BiSb₃Te₄Se₂, two-dimensional (2D) nanosheet | PBE | mean distance to the nearest neighbour 2.961 Å | height between the outermost atoms 7.351 Å | lattice constant a 4.255 Å | lattice constant b 7.386 Å | mean distance from Bi to its 6 nearest neighbours 3.155 Å | mean distance from Sb to its 6 nearest neighbours 3.047 Å
Al2GeSiO7 (Cm) | rigid-ion Morse (force field) | volume 10.3 Å³ per atom
monoclinic HfTa₂C₃ (C2/m, monoclinic), P_C (site 1 of 2), 1/15 substitution | PBEsol | density of states within about 0.4 eV of the Fermi level 0.286 states/eV per atom
triclinic Li₄SiO₄ (P-1, triclinic), N_O (site 2 of 4), 1/16 substitution | PBEsol+D3(BJ) (remark: doubtful: it includes the strain energy of another functional's geometry) | substitution energy 5.38 eV